Simulation summary

According to r2SCAN meta-GGA, boron at an interstitial site (B_i) in BeZnGe2N4 in I-4 (remark: with the framework broken) has a binding energy for single-B insertion of -4.54 eV.
At the r2SCAN+U level, Co2CaO4 in I4_1/a shows a shear elastic modulus of 51 GPa and a tensile modulus of 135 GPa.
According to evGW0 from r2SCAN, ZnAu2F8 in P21/c has a minimum direct band gap (evGW0) of 6.12 eV.
According to HSE06 hybrid DFT, InGd3O6 in R-3 has a calculated E_g (direct) of 5.25 eV.
According to r2SCAN meta-GGA, Nb7Ga24Pb in P4/mmm has a shear elastic modulus of 65 GPa and a tensile modulus of 164 GPa.
According to r2SCAN meta-GGA, Pd3S4 (111) in Fd-3m has a specific surface energy of 0.7 J/m².
According to r2SCAN meta-GGA, W3TiB4 in Pmm2 (slab: large) (remark: −1.55 eV on another face) has an E_ad of O using r²SCAN of -0.663 eV.
At the HSE06 hybrid DFT level, V3NdBa2O11 in P2_1/c shows a heat of formation of -3.0 eV/atom.
According to r2SCAN+rVV10, GaCrTeO6 in P42nm has a shear elastic modulus of 116 GPa and a tensile modulus of 298 GPa.
At the r2SCAN+U level, the (101) surface of V3BO6 in Pnma shows a specific surface energy of 1.4 J/m².
According to r2SCAN meta-GGA, Sn13O10F6 in C2/c has a D_calc of 4.93 g/cc, a decomposition energy ΔE_d (compound minus competing phases) of 76 meV per atom and an atomisation energy per atom of 4.26 eV/atom.
At the r2SCAN meta-GGA level, Hf16CrZn15O48 in P1 shows a heat of formation of -2.9 eV/atom.